{"compound": "Ti6AlGaC", "space_group": "F-43m", "method": "rev-vdW-DF2", "remark": "doubtful: it includes the strain energy of another functional's geometry", "ΔE_mix vs. Fm-3m Ti6Ga2C and Fm-3m Ti6Al2C [meV atom⁻¹]": 1.183}